Simulation summary

Compound; Space group; Method; Result
CsAu2AsSe4; I222; r2SCAN+rVV10; "average Cs Bader charge 0.81 e; average Au Bader charge -0.01 e; average As Bader charge 0.64 e; average Se Bader charge -0.35 e"
Li2YbVF8; I-4; r2SCAN+U; "average Li Bader charge 0.92 e; average Yb Bader charge 2.33 e; average V Bader charge 2.17 e; average F Bader charge -0.79 e"
MgZr6Rh5; Immm; r2SCAN meta-GGA; "average Mg Bader charge 1.48 e; average Zr Bader charge 1.42 e; average Rh Bader charge -2.00 e"
Pd2PtP; Pnma; r2SCAN meta-GGA; "average Pd Bader charge 0.04 e; average Pt Bader charge -0.30 e; average P Bader charge 0.21 e"
Rb2LaScS4; P2/m; r2SCAN+rVV10; "average Rb Bader charge 0.79 e; average La Bader charge 1.90 e; average Sc Bader charge 1.91 e; average S Bader charge -1.35 e"
Ba3InRu2O9; P63/mmc; r2SCAN meta-GGA; "average Ba Bader charge 1.61 e; average In Bader charge 2.02 e; average Ru Bader charge 1.93 e; average O Bader charge -1.19 e"
La3CS2; Fddd; r2SCAN meta-GGA; "average La Bader charge 1.67 e; average C Bader charge -2.10 e; average S Bader charge -1.45 e"
TiPd4Zn3; Pmma; r2SCAN meta-GGA; "average Ti Bader charge 1.53 e; average Pd Bader charge -0.67 e; average Zn Bader charge 0.39 e"
LaScSn; P4/nmm; r2SCAN meta-GGA; "average La Bader charge 1.23 e; average Sc Bader charge 1.16 e; average Sn Bader charge -2.39 e"
CaMgIn2; P4/mmm; r2SCAN meta-GGA; "average Ca Bader charge 1.27 e; average Mg Bader charge 1.21 e; average In Bader charge -1.24 e"
Ca2MgN2; P21/c; r2SCAN meta-GGA; "average Ca Bader charge 1.38 e; average Mg Bader charge 1.64 e; average N Bader charge -2.20 e"
BaY4S6; Cmcm; r2SCAN meta-GGA; "average Ba Bader charge 1.48 e; average Y Bader charge 1.88 e; average S Bader charge -1.50 e"